{"compound": "an extra Ni atom in amorphous Ta2O5", "system": "charge +2, mean over cells", "method": "DFT-r2SCAN", "remark": "a learned potential made the glass", "q_Bader(Ni) at the migration saddle [e]": 1.28, "net spin moment at the transition state of migration [μ_B]": 2, "distance between Ni and the closest neighboring atom in the activated state of migration [Å]": 1.89, "E_strain(TS) of the amorphous host, migration [eV]": 2.09}
{"compound": "interstitial Ni in amorphous Hf2Si2O5N2", "system": "charge state q = +3, lowest-energy site per supercell, averaged over supercells", "method": "DFT-r2SCAN", "remark": "a learned potential made the glass; charge or spin leaves the guest in some cells", "net Bader charge of Ni [e]": 1.29, "total spin moment of the cell [μ_B]": 1}
{"compound": "normal-density amorphous SiO2 prepared by bond switching with a single Ni interstitial", "system": "charge state q = 0, lowest-energy site per supercell, averaged over supercells", "method": "DFT-r2SCAN", "remark": "the glass is a bond-switching model", "net Bader charge of Ni [e]": 0.11, "total spin moment of the cell [μ_B]": 0.0}
{"compound": "an extra Ni atom in amorphous Ni50Ta50", "system": "relaxed from the largest voids, mean over sites", "method": "DFT-r2SCAN", "remark": "a learned potential made the glass", "Bader charge of Ni at the transition state of the easiest hop [e]": -0.71, "atomic volume of Ni from Bader analysis, saddle point of the easiest hop [Å3]": 13.0, "atomic magnetic moment of Ni at the saddle of the minimum-barrier hop [μ_B]": 0, "d_min(Ni–X), X = any atom, at the lowest-energy-barrier saddle point [Å]": 2.24}
{"compound": "RhSi", "space_group": "Pnma", "system": "Ni on Si's site", "method": "DFT-r2SCAN", "Ni Bader charge [e]": 0.18, "local magnetic moment on Ni [μ_B]": 1.10, "Ω_rel [Å3]": 0.2, "nearest Ni–Si separation [Å]": 2.49, "nearest Ni–Rh separation [Å]": 2.51}
{"compound": "clean NiSi(010) slab (Miller indices referred to the Pnma cell with b shortest)", "system": "surface Ni atom (bonded to 4 Si, and to C and Pt of the adsorbate; 0.3 Å above the adsorbate-free surface's top heavy atom) beside reacted Pt(MeCp)Me3 (split into C2H6Pt (on Ni and Si), C6H7 (on Ni and Si) and CH3 (on Si)), adsorption density 0.89 nm⁻²", "method": "r²SCAN on r²SCAN+rVV10 geometries", "remark": "the thin slab distorts; the surface is metastable, as it has a lower form; other products may be lower", "ground-state QTAIM charge of Ni [e]": -0.33, "Q_Bader of Ni (final state, incl. core-hole charge) [e]": 0.03}